amorphous In-Zn oxide (In:Zn = 5:1), In atom (bonded to 5 O; 3.31 Å from the defect) at interstitial H (charge +1; as a hydroxyl; nearest metals In at 2.6 Å, In at 2.8 Å, In at 2.9 Å, In at 2.9 Å and In at 3.1 Å) by r2SCAN meta-GGA (remark: such values missed their lab check, which had only other elements; a learned potential made the glass) → nuclear quadrupole interaction constant C_Q(¹¹⁵In) 100 MHz, asymmetry parameter of the nuclear quadrupole interaction 0.47
non-crystalline In–Ga–Zn oxide with [In]:[Ga]:[Zn] = 1:3:6, In atom (bonded to 5 O at 2.09 to 2.21 Å), undefected host, quenched structure no. 8 by r²SCAN with semicore states (remark: such values missed their lab check, which had only other elements; a learned potential made the glass; the sign means little, as η is near 1) → nuclear quadrupole interaction constant C_Q(¹¹⁵In) -211 MHz
non-crystalline In–Ga–Zn oxide with [In]:[Ga]:[Zn] = 3:2:1, In atom (bonded to 6 O; 3.58 Å from the defect) at an O vacancy holding one H (charge -1; as H on metal; the missing O was bonded to 1 In, 2 Ga and 1 Zn; nearest metals Ga at 1.8 Å, In at 1.9 Å, Ga at 2.3 Å, Zn at 2.3 Å and Ga at 3.5 Å) by LAK on r²SCAN geometries (remark: such values missed their lab check, which had only other elements; a learned potential made the glass; metals trap two of the electrons, and in HSE06 such forms are almost never as stable as charge +1) → nuclear quadrupole interaction constant C_Q(¹¹⁵In) 144 MHz
non-crystalline In–Ga–Zn oxide with [In]:[Ga]:[Zn] = 4:1:1, In atom (bonded to 6 O; 3.52 Å from the defect) at interstitial H (charge +1; as a hydroxyl; nearest metals Zn at 2.4 Å, Zn at 2.5 Å, In at 2.6 Å, Ga at 2.6 Å and Ga at 2.8 Å) by r2SCAN meta-GGA (remark: such values missed their lab check, which had only other elements; a learned potential made the glass) → nuclear quadrupole interaction constant C_Q(¹¹⁵In) -101 MHz, asymmetry parameter of the nuclear quadrupole interaction 0.27
amorphous In-Ga oxide (In:Ga = 2:1), In atom (neighbours O at 2.09, 2.12, 2.18 and 2.21 Å; H at 1.81 Å; nearest metal Ga at 3.20 Å; 1.81 Å from the defect) at an O vacancy holding two H (charge 0; as two H on metals; the missing O was bonded to 2 In and 2 Ga; nearest metals In at 1.9 Å, Ga at 2.1 Å, In at 2.1 Å, Ga at 2.9 Å and Ga at 3.4 Å) by HSE06 on r²SCAN geometries (remark: such values missed their lab check, which had only other elements; a learned potential made the glass; includes a lasting rearrangement of the glass) → nuclear quadrupole interaction constant C_Q(¹¹⁵In) -171 MHz, asymmetry parameter of the nuclear quadrupole interaction 0.52
amorphous oxide of In and Zn in the atomic ratio 2:1, In atom (bonded to 6 O; to 5 O without the defect; 2.60 Å from the defect) at interstitial H (charge -1; as a hydroxyl; nearest metals Zn at 2.5 Å, In at 2.6 Å, In at 2.6 Å, Zn at 2.7 Å and In at 2.9 Å) by r2SCAN meta-GGA (remark: such values missed their lab check, which had only other elements; a learned potential made the glass; it may ionize in a larger cell; metals trap two of the electrons, and in HSE06 such forms are almost never as stable as charge +1; includes a lasting rearrangement of the glass) → nuclear quadrupole interaction constant C_Q(¹¹⁵In) -51 MHz, asymmetry parameter of the nuclear quadrupole interaction 0.64
amorphous oxide of In and Zn in the atomic ratio 1:1, In atom (bonded to 5 O; 3.81 Å from the defect) at an O vacancy holding two H (charge 0; as two H on metals; the missing O was bonded to 3 In and 1 Zn; nearest metals Zn at 1.9 Å, In at 2.1 Å, In at 2.2 Å, In at 2.8 Å and In at 3.0 Å) by HSE06 on r²SCAN geometries (remark: such values missed their lab check, which had only other elements; a learned potential made the glass) → nuclear quadrupole interaction constant C_Q(¹¹⁵In) -204 MHz
non-crystalline In–Ga–Zn oxide with [In]:[Ga]:[Zn] = 3:1:1, In atom (bonded to 5 O; to 6 O without the defect; 2.57 Å from the defect) at an O vacancy (charge 0; the missing O was bonded to 4 In; nearest metals In at 1.8 Å, In at 2.1 Å, In at 2.4 Å, In at 2.6 Å and In at 3.8 Å) by r2SCAN meta-GGA (remark: such values missed their lab check, which had only other elements; a learned potential made the glass) → nuclear quadrupole interaction constant C_Q(¹¹⁵In) -203 MHz, asymmetry parameter of the nuclear quadrupole interaction 0.75
InGaZnO<sub>4</sub> (amorphous, quench rate = 3 K/ps), In atom (bonded to 5 O at 2.10 to 2.18 Å), undefected host, quenched structure no. 6 by LAK on r²SCAN geometries (remark: such values missed their lab check, which had only other elements; a learned potential made the glass) → nuclear quadrupole interaction constant C_Q(¹¹⁵In) 313 MHz
amorphous In-Ga-Zn oxide (In:Ga:Zn = 10:1:1), In atom (neighbours O at 2.09, 2.09, 2.12, 2.18, 2.32 and 2.35 Å; nearest metal Ga at 3.03 Å; 2.92 Å from the defect) at interstitial H (charge +1; as a hydroxyl; nearest metals In at 2.8 Å, In at 2.9 Å, In at 2.9 Å, In at 3.0 Å and In at 3.0 Å) by HSE06 on r²SCAN geometries (remark: such values missed their lab check, which had only other elements; a learned potential made the glass; includes a lasting rearrangement of the glass) → nuclear quadrupole interaction constant C_Q(¹¹⁵In) -143 MHz, asymmetry parameter of the nuclear quadrupole interaction 0.74
non-crystalline In–Ga–Zn oxide with [In]:[Ga]:[Zn] = 2:3:1, In atom (bonded to 6 O; 3.03 Å from the defect) at interstitial H (charge -1; as H on metal; nearest metals Ga at 1.7 Å, In at 2.2 Å, Ga at 2.8 Å, Zn at 2.9 Å and In at 3.0 Å) by LAK on r²SCAN geometries (remark: such values missed their lab check, which had only other elements; a learned potential made the glass; usually not the lowest form at this charge; includes a lasting rearrangement of the glass) → nuclear quadrupole interaction constant C_Q(¹¹⁵In) 304 MHz
non-crystalline In–Ga–Zn oxide with [In]:[Ga]:[Zn] = 2:1:3, In atom (bonded to 5 O; 3.93 Å from the defect) at interstitial H (charge -1; as a hydroxyl; nearest metals Zn at 2.3 Å, Zn at 2.4 Å, Zn at 2.5 Å, Zn at 2.6 Å and In at 2.8 Å) by HSE06 on r²SCAN geometries (remark: such values missed their lab check, which had only other elements; a learned potential made the glass; metals trap two of the electrons, and in HSE06 such forms are almost never as stable as charge +1; includes a lasting rearrangement of the glass) → nuclear quadrupole interaction constant C_Q(¹¹⁵In) 413 MHz
amorphous oxide of In and Ga in the atomic ratio 1:5, In atom (bonded to 6 O; 3.47 Å from the defect) at interstitial H (charge -1; as a hydroxyl; nearest metals Ga at 2.6 Å, Ga at 2.7 Å, Ga at 2.8 Å, Ga at 2.9 Å and Ga at 3.0 Å) by HSE06 on r²SCAN geometries (remark: such values missed their lab check, which had only other elements; a learned potential made the glass; metals trap two of the electrons, and in HSE06 such forms are almost never as stable as charge +1; includes a lasting rearrangement of the glass) → nuclear quadrupole interaction constant C_Q(¹¹⁵In) -186 MHz
non-crystalline In–Ga–Zn oxide with [In]:[Ga]:[Zn] = 5:1:3, In atom (bonded to 5 O; 2.22 Å from the defect) at an O vacancy holding one H (charge +1; as H on metal; the missing O was bonded to 2 In and 2 Zn; nearest metals Zn at 1.9 Å, Zn at 2.0 Å, In at 2.2 Å, In at 2.4 Å and Ga at 3.3 Å) by HSE06 on r²SCAN geometries (remark: such values missed their lab check, which had only other elements; a learned potential made the glass) → nuclear quadrupole interaction constant C_Q(¹¹⁵In) -216 MHz
amorphous oxide of In and Ga in the atomic ratio 1:1, In atom (bonded to 5 O; 2.87 Å from the defect) at an O vacancy (charge 0; the missing O was bonded to 2 In and 2 Ga; nearest metals In at 2.0 Å, Ga at 2.0 Å, Ga at 2.4 Å, In at 2.9 Å and In at 3.4 Å) by r2SCAN meta-GGA (remark: such values missed their lab check, which had only other elements; a learned potential made the glass; the sign means little, as η is near 1) → nuclear quadrupole interaction constant C_Q(¹¹⁵In) 222 MHz, asymmetry parameter of the nuclear quadrupole interaction 0.95
amorphous In2O3, In atom (bonded to 5 O; 3.99 Å from the defect) at an O vacancy (charge 0; the missing O was bonded to 4 In; nearest metals In at 2.0 Å, In at 2.2 Å, In at 2.5 Å, In at 2.5 Å and In at 3.4 Å) by HSE06 on r²SCAN geometries (remark: such values missed their lab check, which had only other elements; a learned potential made the glass; it may ionize in a larger cell) → nuclear quadrupole interaction constant C_Q(¹¹⁵In) -261 MHz
amorphous oxide of In and Zn in the atomic ratio 1:5, In atom (bonded to 5 O; to 6 O without the defect; 2.42 Å from the defect) at an O vacancy (charge +2; the missing O was bonded to 2 In and 2 Zn; nearest metals In at 2.2 Å, Zn at 2.2 Å, In at 2.4 Å, Zn at 2.5 Å and Zn at 3.2 Å) by LAK on r²SCAN geometries (remark: such values missed their lab check, which had only other elements; a learned potential made the glass; the structure isn't a minimum in HSE06) → nuclear quadrupole interaction constant C_Q(¹¹⁵In) 160 MHz
non-crystalline In–Ga–Zn oxide with [In]:[Ga]:[Zn] = 1:4:1, In atom (bonded to 5 O; 3.44 Å from the defect) at an O vacancy (charge +2; the missing O was bonded to 2 Ga and 1 Zn; nearest metals Ga at 2.0 Å, Ga at 2.3 Å, Ga at 2.6 Å, Zn at 2.7 Å and In at 3.4 Å) by HSE06 on r²SCAN geometries (remark: such values missed their lab check, which had only other elements; a learned potential made the glass; includes a lasting rearrangement of the glass) → nuclear quadrupole interaction constant C_Q(¹¹⁵In) 221 MHz
amorphous oxide of In and Zn in the atomic ratio 1:2, In atom (bonded to 6 O at 2.14 to 2.30 Å), undefected host, quenched structure no. 3 by r²SCAN with semicore states (remark: such values missed their lab check, which had only other elements; a learned potential made the glass) → nuclear quadrupole interaction constant C_Q(¹¹⁵In) 236 MHz
non-crystalline In–Ga–Zn oxide with [In]:[Ga]:[Zn] = 2:1:1, In atom (bonded to 6 O; 3.91 Å from the defect) at an O vacancy (charge +2; the missing O was bonded to 2 Ga and 1 Zn; nearest metals Ga at 1.8 Å, Zn at 1.9 Å, Ga at 2.7 Å, Ga at 2.7 Å and Ga at 3.4 Å) by LAK on r²SCAN geometries (remark: such values missed their lab check, which had only other elements; a learned potential made the glass) → nuclear quadrupole interaction constant C_Q(¹¹⁵In) -140 MHz
amorphous oxide of In and Ga in the atomic ratio 3:1, In atom (bonded to 5 O and 1 H; to 5 O without the defect; 2.01 Å from the defect) at interstitial H (charge -1; as H on metal; nearest metals In at 1.7 Å, In at 2.0 Å, In at 3.0 Å, In at 3.3 Å and In at 3.4 Å) by LAK on r²SCAN geometries (remark: such values missed their lab check, which had only other elements; a learned potential made the glass; usually not the lowest form at this charge) → nuclear quadrupole interaction constant C_Q(¹¹⁵In) 130 MHz
amorphous oxide of In and Zn in the atomic ratio 1:3, In atom (bonded to 5 O at 2.11 to 2.19 Å), undefected host, quenched structure no. 6 by r²SCAN with semicore states (remark: such values missed their lab check, which had only other elements; a learned potential made the glass) → nuclear quadrupole interaction constant C_Q(¹¹⁵In) 243 MHz
non-crystalline In–Ga–Zn oxide with [In]:[Ga]:[Zn] = 2:1:2, In atom (bonded to 5 O; 3.99 Å from the defect) at an O vacancy (charge +2; the missing O was bonded to 1 In and 3 Zn; nearest metals Zn at 1.9 Å, Zn at 2.4 Å, Zn at 2.4 Å, In at 2.6 Å and Zn at 3.1 Å) by HSE06 on r²SCAN geometries (remark: such values missed their lab check, which had only other elements; a learned potential made the glass) → nuclear quadrupole interaction constant C_Q(¹¹⁵In) 394 MHz